Calculated properties

We ran rev-vdW-DF2 on the dissociation of adsorbed CH$_{3}$N(CH$_{3}$)CH$_{2}$CH$_{2}$N into adsorbed CH$_{3}$N(CH$_{2}$)CH$_{2}$CH$_{2}$N and H on the Co/Si-terminated CoSi$_{2}$(110) surface (remark: this method missed its lab check) and found that its forward activation barrier from the adsorbed reactant is 1.01 eV.
When CH$_{3}$CH$_{2}$CH$_{3}$* dissociation to CH$_{3}$CH$_{2}$CH$_{2}$* + H* at the (100) surface of rhodium is calculated with rev-vdW-DF2 (remark: this method missed its lab check), the forward activation barrier from the adsorbed reactant is 0.45 eV and the E$_{TS}$ − E(gas-phase reactant) is 0.02 eV.
We ran optB88-vdW//rev-vdW-DF2 on the reaction Mo(CH2CHCH2)Cp(CO)2* → Mo(CH2CHCH2)(CO)2* + (Cp)* on Mo(321) (remark: the same calculation in rev-vdW-DF2 missed its lab check; an adsorbate's ring lies on the surface, and has nearly left its metal) and found that its forward activation barrier from the adsorbed reactant is 0.51 eV.
We ran rev-vdW-DF2 on the reaction Al(dmap)(CH3)2* → Al(CH3)2* + dmap* on Al-terminated NiAl(100) (dmap: 1-dimethylamino-2-propoxide) (remark: this method missed its lab check) and found that its forward activation barrier from the adsorbed reactant is 0.42 eV and its E$_{TS}$ − E(gas-phase reactant) is -1.82 eV.
We ran RPBE//rev-vdW-DF2 on the reaction Al(CH3CH(CH2)CH3)(dmap)* → Al(dmap)* + CH3CH(CH2)CH3* on Al/Cu-terminated θ-CuAl2(101) (dmap: 1-dimethylamino-2-propoxide) and found that its forward activation barrier from the adsorbed reactant is 0.97 eV.
We ran RPBE//rev-vdW-DF2 on the MeCpH-forming step cyclo[C(CH$_{3}$)CH$_{2}$CH$_{2}$CHCH]* → MeCpH* + H* on Ir (100) (MeCpH: 1-methylcyclopentadiene) and found that its forward activation barrier from the adsorbed reactant is 0.19 eV.
When SiH$_{3}$* dissociation to SiH$_{2}$* + H* at the (111) surface of platinum is calculated with r²SCAN+rVV10//rev-vdW-DF2 (remark: the same calculation in rev-vdW-DF2 missed its lab check; the saddle is mainly another motion than the bond's breaking), the forward activation barrier from the adsorbed reactant is 0.00 eV.
When decomposition of adsorbed RuCl₂(CO)₃ to adsorbed RuCl₂(CO)₂ and adsorbed CO on Ru(0001) with 15.7 preadsorbed Zn atoms per nm² (slab cell with a surface area of 1.02 nm²) is calculated with rev-vdW-DF2 (remark: this method missed its lab check on clean surfaces' barriers; it may split as it lands), the forward activation barrier from the adsorbed reactant is 1.14 eV.
We ran RPBE//rev-vdW-DF2 on the reaction Ni(CH2CHCH2)(Cp)* → Ni(CH2CCH2)(Cp)* + H* on Si-terminated NiSi2(111) precovered with 5.2 I per nm² (simulation cell of 1.15 nm² in the surface plane) (remark: the reactant is unbound in this method, so this means little) and found that its forward activation barrier from the adsorbed reactant is 1.39 eV.
When the reaction cyclo[CH$_{2}$CH$_{2}$CH$_{2}$CH$_{2}$CH]* → cyclo[CH$_{2}$CH$_{2}$CH$_{2}$CHCH]* + H* on Mo/Si-terminated tetragonal MoSi$_{2}$(110) is calculated with RPBE//rev-vdW-DF2 (remark: only an estimate, as no saddle converged), the forward activation barrier from the adsorbed reactant is 0.65 eV.
When SiCl$_{4}$* → SiCl$_{3}$* + Cl* on the Ni-terminated (100) surface of δ-Ni$_{2}$Si (b < a < c setting) with 3.8 SiCl/nm² preadsorbed (simulation cell of 1.05 nm² in the surface plane) is calculated with rev-vdW-DF2 (remark: this method missed its lab check on clean surfaces' barriers; the saddle is mainly another motion than the bond's breaking), the forward activation barrier from the adsorbed reactant is 0.50 eV and the E$_{TS}$ − E(separately adsorbed products) is 1.52 eV.
We ran optB88-vdW//rev-vdW-DF2 on CHCCHCO* → CHCCH* + CO* on Al/Ru-terminated RuAl(110) (remark: the same calculation in rev-vdW-DF2 missed its lab check) and found that its forward activation barrier from the adsorbed reactant is 0.71 eV and its E$_{TS}$ − E(gas-phase reactant) is -3.38 eV.
We ran r²SCAN+rVV10//rev-vdW-DF2 on the reaction AlH(CH3)2I* → AlH(CH3)2* + I* on Al/Cu-terminated η2-CuAl(001) (axes b < c < a) (remark: the same calculation in rev-vdW-DF2 missed its lab check) and found that its forward activation barrier from the adsorbed reactant is 0.36 eV.
We ran r²SCAN+rVV10//rev-vdW-DF2 on the reaction CH2CN* → CH2* + CN* on Hf/N-terminated HfN(100) (remark: the same calculation in rev-vdW-DF2 missed its lab check) and found that its forward activation barrier from the adsorbed reactant is 1.45 eV.
We ran RPBE//rev-vdW-DF2 on the step in which adsorbed cyclo[C(CH$_{2}$CH$_{3}$)(SiCl$_{2}$)CHCHCHCH] gives up Cl to the mixed Ni/Si-terminated NiSi(010) surface (axes b < a < c), leaving cyclo[C(CH$_{2}$CH$_{3}$)(SiCl)CHCHCHCH]* (remark: the saddle has no imaginary mode on a rigid slab; may include a sideways shift of the top layer, which this method favours) and found that its forward activation barrier from the adsorbed reactant is 0.45 eV.